formula & space group & method & DOS near EF (about ±0.4 eV) [states/eV per atom] & highest spin moment of any atom [μB] \\
\hline
Ru2Fe & I4/mmm & GAM & 1.094 & 2.982 \\